First-principles data

[r²SCAN] AuCu₈, (101)-oriented film, about 10 Å thick ({311} on the underlying cubic axes), with Mn for the outermost Cu: density of states within about 0.2 eV of the Fermi energy = 0.373 states/eV per atom, spin polarization near EF = -30.25 %, largest atomic spin magnetic moment = 4.169 μB
[HISS] Co₂Ir(112̄0) slab (P6̄m2, No. 187), 6.5 Å film (remark: not the ground state; doubtful: the run may have ended in a false, metastable or unconverged electronic or spin state): spin polarization near EF = 57.76 %, largest atomic spin magnetic moment = 2.395 μB
[PET-OMat-S (machine-learned potential)] GeSi₃ (Pmm2, No. 25), neutral silicon vacancy defect (next to 1 Ge and 3 Si), 32-atom cell, Ge-rich: defect formation enthalpy ΔHf = 3.41 eV
[HSE] As₂In₃Sb (P6₃mc, No. 186), neutral antimony vacancy defect, 36-atom cell (remark: doubtful: the moment doesn't fit the electron count, so bands are partly filled on this k-mesh): calculated energy of the lowest unoccupied state relative to the highest occupied state = 0.000 eV, cell spin magnetic moment = 0.500 μB, largest atomic spin magnetic moment = 0.058 μB
[HSE] Ni5Si (Cmmm): net magnetization = 0.54 Bohr magnetons per atom
[LDA] KYTe2 (R-3m), (10-10) surface, 10.2 Å film (remark: doubtful: it includes the strain energy of another functional's geometry): surface energy per unit area = 0.94 J/m²
[HSEsol] ScCu4P2 (R-3m), (11-20) surface, 9.8 Å film (remark: doubtful: it includes the strain energy of another functional's geometry): surface energy per unit area = 1.37 J/m²
[HSE] AlGaIn₃Sb₅ (Imm2, No. 44): ΔEf = -0.23 eV per atom